DFT results

Crystal  Symmetry  System  Method  Remark  Result  expt.
AgNbMoO6  P21, #4  gap: G0W0, wavelength: 589, thickness: 500  r2SCAN with independent particles and G0W0's gap  -  spread in the absorption edge across light polarizations 0.09 eV; linear absorption coefficient at a wavelength of 589 nm 0.00 per μm; high-frequency dielectric constant ε_∞ in the independent-particle approximation 5.60; Abbe number (ν_d) 15.5  -
Pb2Si2PoO8  R-3m, #166  -  r2SCAN, of the electrons alone, at long wavelengths  -  birefringence Δn 0.017; RI 2.230  -
B2 FeSi  -  -  r2SCAN meta-GGA  -  ρ_ph(300 K) along the best-conducting direction (r2SCAN) 12.37 micro-ohm cm; ρ_max/ρ_min over crystal directions in r2SCAN 1; phonon contribution to the electrical resistivity at 77 K (Ziman formula) 1.91 micro-ohm cm; temperature coefficient of the phonon-limited resistivity at 300 K in r2SCAN 0.38 % per K; Drude mean free time of electrons at 300 K from the r2SCAN functional 79.1 fs; Drude plasma frequency calculated with r2SCAN 2.24 eV  -
ZrSn2S6  C2/m, #12  -  r2SCAN+rVV10  -  calculated band gap 0.9 eV  -
FeSiSe  Pmn21  -  r2SCAN meta-GGA  without LO-TO splitting  highest-frequency Γ mode without LO–TO splitting 423 1/cm  -
Zr2CuSb3  P-4m2, #115  -  anisotropic Eliashberg theory in PBEsol  -  anisotropic Eliashberg T_c 0.6 K  -
TlCuThTe3  Cmcm, #63  -  DFT (PBEsol)  -  optical dielectric constant 11.59; lowest zone-center optical phonon frequency 16 1/cm; top of the phonon spectrum at Γ with the LO–TO correction applied 175 1/cm  -
BaBr2F  Cmce  -  r2SCAN+rVV10  -  theoretical density 4.78 g/cm3; formation energy with respect to competing phases 29 meV/atom; cohesive energy (E_coh) 4.10 eV per atom  -
Ti2Cu2SiP  Pmc21  -  r2SCAN with the coupling to phonons  -  r2SCAN Sommerfeld coefficient 8.20 mJ/(mol K²)  -
Ta2P  Pnnm  -  r2SCAN meta-GGA  -  color coordinate difference a* − b* -1  -
CaY2SbPo2  P-3m1  -  r2SCAN meta-GGA  -  ρ_ph(300 K) along the best-conducting direction (r2SCAN) 24.12 micro-ohm cm; ρ_max/ρ_min over crystal directions in r2SCAN 4.31; r2SCAN electron-phonon resistivity at 77 K in the Ziman approximation 5.99 micro-ohm cm; temperature coefficient of the phonon-limited resistivity at 300 K in r2SCAN 0.351 % per K; Drude mean free time of electrons at 300 K from the r2SCAN functional 17.3 fs; Drude plasma frequency calculated with r2SCAN 2.95 eV  -
Lu2SnC MAX phase  -  -  r2SCAN, from the optical spectrum  -  Drude plasma frequency 4.68 eV  -
Sb2O3  Cc, #9  -  r2SCAN+rVV10, an upper bound  -  potential well depth ΔE of the polar state -4.0 meV/atom; polarisation switching energy barrier E_b 58.6 meV/atom  -
LN-type ZnSnO3  -  -  HSE06 hybrid DFT  -  calculated smallest direct band-gap energy E_g,dir 3.15 eV  band gap 3.4 eV
Ba2MgP2  Ibam, #72  -  r2SCAN meta-GGA  -  net spin moment 0.0 Bohr magnetons per atom  -
BiTaO4  P-1, #2  along: 1 0 0  r2SCAN meta-GGA  -  theoretical tensile strength 11.1 GPa; critical strain at the ideal tensile strength 24 %  -
Heusler Cu2ZrAl  Fm-3m, #225  -  r2SCAN, from the optical spectrum  -  Drude plasma frequency 5.47 eV  -
HfNiH3  Cmcm, #63  -  r2SCAN meta-GGA  -  ΔE_f -0.4 eV per atom  -
LiTlCdO3  Imm2, #44  -  r2SCAN meta-GGA  -  net spin moment 0.0 Bohr magnetons per atom  -
MgPt5Se  P4/mmm, #123  -  r2SCAN meta-GGA  -  ΔE_f -0.4 eV per atom  -
Na2PdTe2  Cmc21, #36  -  r2SCAN meta-GGA  -  optical dielectric constant 9.01; lowest zone-center optical phonon frequency 18 1/cm; top of the phonon spectrum at Γ with the LO–TO correction applied 203 1/cm  -
Li2PtGe  F-43m, #216  -  isotropic Eliashberg theory in PBEsol  -  superconducting transition temperature from isotropic Eliashberg theory 1.3 K  -
RaAl6Ge2  I4/mmm, #139  -  r2SCAN meta-GGA  -  theoretical density 4.72 g/cm3; formation energy with respect to competing phases 74 meV/atom; cohesive energy (E_coh) 3.59 eV per atom; DOS at the Fermi level 0.33 per eV per atom  -
Zr3Mo2Al3B  P63/mcm, #193  -  a learned potential, at 300 K with vibrations, on a structure that the potential relaxed and DFT didn't  -  MLIP atomic volume at 300 K with phonon contributions 16.63 Å3/atom  -